Calculated properties

Ti₈CN₄ (P4̄m2), hafnium substituting for titanium (site 4 of 4), 1 of 16 replaced | DFT (PBEsol) | ΔE_sub 0.24 eV
LaFe₂Ga₉ (P6/mmm), neutral gallium interstitial, pure-element reservoirs, 24-atom supercell | SevenNet-l3i5 (machine-learned potential) | defect formation energy 0.97 eV
PbTi3O7 (P21/m), Ta substituting for Ti (site 3 of 3), 1 in 12 | DFT (PBEsol) | calculated maximum gap around the Fermi energy 2.157 eV | calculated energy gap between occupied and unoccupied states 0.000 eV
Sc2CuGa2 (P4/mbm), (100) surface, 6.4 Å film | hybrid DFT (HSE06) | WF 3.38 eV
ordered Hf₀.₇₅Ti₀.₂₅Bi (Pmmn), 2D sheet, 1L | r2SCAN+SOC | WF 4.43 eV
GaAl₃BAs₅(112̄0) (R3m), 7.8 Å thick layer | MS-PBEl (remark: doubtful: it includes the strain energy of another functional's geometry) | surface energy γ 0.56 J m-2
MgAg₈In₂ (C2/m) | OFR2 | electronic density of states near the Fermi level (within about 0.4 eV) 0.282 states/eV per atom
YAgTe₂ (P3̄m1) | DFT (r2SCAN) | hole conductivity effective mass (directional harmonic mean) 0.255 m_0
La₂PtZn₃Ga₄ (P4̄m2), neutral platinum vacancy, pure-element reservoirs, 40-atom supercell | PET-OMat-S (machine-learned potential) | defect formation energy 2.00 eV
Ti₃GeC(110) (Cmcm), 12.1 Å thick layer | DFT (PBEsol) | surface energy γ 2.74 J m-2
TiCr₆P₄ (P6̄m2), arsenic substituting for phosphorus (6-fold site), doped with 25% arsenic | DFT (PBEsol) | electronic density of states near the Fermi level (within about 0.4 eV) 1.001 states/eV per atom | spin polarisation near the Fermi level 1.94 % | total spin magnetic moment of the cell 0.236 μ_B | largest single-site spin moment (m_max) 0.282 μ_B
Zn₂AlNO₂ (Cmc2₁), lead substituting for aluminum, 1 of 6 replaced | DFT (r2SCAN) | total spin magnetic moment of the cell 0.926 μ_B | largest single-site spin moment (m_max) 0.204 μ_B
Ti4MoN4 (I4/m), (100) surface, 6.6 Å film | hybrid DFT (HSE06) (remark: doubtful: it includes the strain energy of another functional's geometry) | surface energy γ 2.48 J m-2
Ti₂SnPtS₈ (P3m1), neutral platinum-on-titanium antisite defect (site 1 of 2), calculated in a cell of 36 atoms | r2SCAN+rVV10 | mean outward displacement of first-shell atoms from the defect site -0.029 Å | largest displacement magnitude among host-lattice atoms 0.033 Å
ordered ZnS₀.₆Te₀.₄ (R3m), bismuth substituting for sulfur (site 3 of 3), 1 of 12 replaced | DFT (LDA) (remark: doubtful: the moment doesn't fit the electron count, so bands are partly filled on this k-mesh) | total spin magnetic moment of the cell 0.555 μ_B | largest single-site spin moment (m_max) 0.186 μ_B
Pd₆TeS₅ (R32) | DFT (r2SCAN) (remark: doubtful: the cell and its end members may not have kept one structure) | mixing energy relative to PdTe and PdS in the P63/mmc structure 30.13 meV atom⁻¹
potassium chromite (KCrO₂) (C2/m), tin substituting for chromium, 1 of 8 replaced | revM11 | calculated energy gap between occupied and unoccupied states 6.020 eV | largest single-site spin moment (m_max) 2.950 μ_B
Ta₂W(0001) (P3̄m1), 8.5 Å thick layer | TM | electronic density of states near the Fermi level (within about 0.2 eV) 1.027 states/eV per atom
YScPt₄Al₂ (P6̄m2), germanium substituting for aluminum, 1 of 8 replaced | SCAN+rVV10 | electronic density of states near the Fermi level (within about 0.4 eV) 0.463 states/eV per atom
ZrCuAl(112̄0) (P6̄m2), 6.3 Å thick layer | DFT (r2SCAN) | electronic density of states near the Fermi level (within about 0.4 eV) 0.815 states/eV per atom
MgCdZn3Te5 (Imm2), (100) surface, 6.6 Å film | DFT (PBEsol) | electron affinity 3.77 eV
SrGeOSe₂(100) (P2₁2₁2₁), 4.6 Å thick layer | DFT (PBEsol) | electron affinity 3.28 eV
MgZr₃(001) (Pmmn), 11.0 Å thick layer | DFT (LDA) | electronic density of states near the Fermi level (within about 0.2 eV) 0.990 states/eV per atom
ordered W₀.₇₅Mo₀.₂₅O₂ (Cm), neutral tungsten vacancy (site 3 of 3), pure-element reservoirs, 36-atom supercell | r2SCAN+rVV10 (remark: doubtful: it includes the strain energy of another functional's geometry) | defect formation energy 0.60 eV